- Ba2O6PoSn (space group Fm-3m, no. 225): DFT-HSE06 magnetic moment 0.0 μB per atom
- ReSi2 (space group I4/mmm): DFT-r2SCAN magnetic moment 0.0 μB per atom
- TlPb2Te2Br (space group Immm): DFT-r2SCAN magnetic moment 0.0 μB per atom
- Ag2AuI3 (space group P3m1): DFT-r2SCAN magnetic moment 0.0 μB per atom